Simulation summary

According to MS1, Ir3S2Te4 in #12 (remark: doubtful: it includes the strain energy of another functional's geometry) has an energy of formation of -0.28 eV per atom.

According to r2SCAN, a neutral C vacancy in ZrTa2AlC2 in P63/mmc (48-atom cell, from the pure elements) has a defect formation energy of 2.50 eV.

According to LDA, a 2D slab of Ca2PbBr6 in #12 (2-layer) has an ionization potential of 7.48 eV.

According to PBEsol, the (0 1 0) facet of Rh5Cu in #12 (thickness t = 3.8 Å) has a work function of 5.20 eV.